First-principles data

| formula | symmetry | method | result |
|---|---|---|---|
| chalcopyrite silver gallium telluride (110) deposited on rhombohedral Ba<sub>2</sub>BiSbO<sub>6</sub>(11-20) | - | r2SCAN+rVV10 | work of separation 0.472 J/m²; shortest distance across 1.91 Å; interface dipole 1.19 eV |
| Hf<sub>4</sub>GaC<sub>2</sub>(0 2 3) surface | Cmcm | r2SCAN | work function 3.6 eV |